Formula  Space group  System  Functional  Remark  Result
BaEr2NiO5(100)  Immm  t_film = 5.5 Å  GGA-PBEsol  doubtful  electron affinity 3.2 eV
Fe4Co2Pt5Ni5  Amm2  Pd substituting for Pt (next to 2 Co, 4 Fe, 2 Ni and 4 Pt), 1 in 10  vdW-DF2  doubtful: it includes the strain energy of another functional's geometry  substitution energy E_sub 0.2 eV
Cu2PdGeSe4  I-42m  As substituting for Se, 1 in 16  r2SCAN+rVV10  doubtful: it includes the strain energy of another functional's geometry  substitution energy E_sub 0.5 eV
Sc7CoCl12  R-3  Ca substituting for Sc (next to 5 Cl and 1 Co), 1 in 14  vdW-DF2  -  net spin magnetisation per cell 0.997 μ_B; largest atomic spin magnetic moment 0.148 μ_B
Pt2NiAg  -  (11-20)-oriented film, ~8 Å thick  r²SCAN  -  near-Fermi-level density of states (DOS, window half-width ≈ 0.2 eV) 0.725 states/eV per atom; spin polarization P close to the Fermi level -52.61 %; largest atomic spin magnetic moment 1.118 μ_B
FeSeO4  Pmn2_1  -  PBEsol+DMFT  not the ground state  largest lasting magnetic moment of any d shell in the paramagnetic regime 3.876 μ_B; largest unscreened (instantaneous) d-shell local moment 3.894 μ_B
MoB  C2/c  point defect Mg_Mo, 1 of 14 replaced  r2SCAN+SOC  -  near-Fermi-level density of states (DOS, window half-width ≈ 0.4 eV) 0.394 states/eV per atom
4Hb-TaSe2  P6_3/mmc  vanadium substituting for tantalum (site 2 of 2), V doping level: 25%  GGA-PBEsol  -  near-Fermi-level density of states (DOS, window half-width ≈ 0.4 eV) 0.517 states/eV per atom; largest atomic spin magnetic moment 1.090 μ_B
SrWO4  -  (010)-oriented film, thickness t ≈ 12 Å (ordered-cell indices), S substitution at the outermost O sites  HISS  -  electron affinity 4.1 eV
AgBi2S3F(010)  P2_1/m  t_film = 5.9 Å  HSE  -  γ_surf 0.3 J/m2
pilsenite (Bi4Te3)  R-3m  (11-20) surface plane, t_film = 4.5 Å  GGA-PBEsol  -  mean distance to the closest neighbouring atom 2.947 Å; film thickness (nucleus to nucleus) 2.804 Å; shortest interatomic distance 2.916 Å
Sc3RuGa2Zn3  P-62m  -  HISS  -  near-Fermi-level density of states (DOS, window half-width ≈ 0.4 eV) 0.571 states/eV per atom
Cs3H2F  Immm  -  HSE  -  VRH shear modulus G 8.05 GPa; modulus of elasticity (Hill average) 19.94 GPa; Poisson's ratio νH in the Hill approximation 0.238; vL (polycrystal) 2.492 km/s; transverse acoustic velocity vT in polycrystalline form 1.460 km/s; Debye temperature ΘD from the average sound velocity 153.8 K
Ti6NbMoC4  R3m  neutral Ti vacancy (site 1 of 2), 24-atom cell  HSE  -  near-Fermi-level density of states (DOS, window half-width ≈ 0.4 eV) 0.441 states/eV per atom
CsPS3  Immm  -  PET-MAD-S 1.6 (machine-learned potential)  -  VRH shear modulus G 4.61 GPa; modulus of elasticity (Hill average) 11.91 GPa; Poisson's ratio νH in the Hill approximation 0.291; vL (polycrystal) 2.372 km/s; transverse acoustic velocity vT in polycrystalline form 1.288 km/s; Debye temperature ΘD from the average sound velocity 136.1 K
CsNaPtAs2  C2/c  point defect V_As[0], 30-atom supercell, elemental reference states  PET-OMat-S (machine-learned potential)  -  defect formation energy 1.2 eV